Calculated properties

Compound & Symmetry & Case & Theory & Remark & Equilibrium activation enthalpy of vacancy-assisted diffusion, with its most stable site as the zero of energy [eV] \\
\hline
Al & Fm-3m & iron impurity atoms dissolved & PBEsol on r2SCAN geometries & the same calculation in r2SCAN missed its lab check on differences between solutes & 2.05 \\